Computed values

[PET-OMat-S (machine-learned potential)] Ag2HgGeSe3Te (space group Cm), Cu substituting for Ag, 1 in 8: energy of substitution = 0.0 eV